crystal; symmetry; system; functional; result
Mn5FeGeGa; Amm2, #38; -; PBEsol+DMFT; "maximum long-time d-shell magnetic moment in the paramagnetic phase 1.679 μ_B; largest instantaneous d-electron local moment 2.503 μ_B"
molybdenum mononitride; P31c, #159; Mo-site Zr (site 1 of 2), 1-in-16 replacement; MACE-MPA-0 (machine-learned potential); substitution energy E_sub -1.2 eV